Calculated properties

TiW2 (Cmmm, #65), +1.5% biaxial strain in the (001) plane by PBE → cell length a 3.221 angstrom, unit-cell parameter b 13.67 angstrom, cell length c 4.444 angstrom, calculated density 14.10 g/cc, average distance from each atom to its closest neighbor 2.738 angstrom, minimum first-shell distance around Ti 2.744 angstrom
LaScO3 (P3m1), at 4.5 GPa by r²SCAN → cell length a 3.672 angstrom, cell length c 5.746 angstrom, calculated density 5.738 g/cc, average distance from each atom to its closest neighbor 2.184 angstrom; vs measured: LaScO3 (perovskite, Pnma) at ambient pressure: density = 5.786 g/cm³ (from unit-cell volume)
In5AlP6 (Cm), -2% uniaxial strain along [001] by PBEsol → cell length a 18.04 angstrom, unit-cell parameter b 4.111 angstrom, cell length c 8.056 angstrom, calculated density 4.488 g/cc, average distance from each atom to its closest neighbor 2.472 angstrom, minimum first-shell distance around P 2.366 angstrom
CsKMgSe2 (P-4m2, #115) by PBEsol → cell length a 4.839 angstrom, cell length c 7.144 angstrom, calculated density 3.516 g/cc, average distance from each atom to its closest neighbor 2.976 angstrom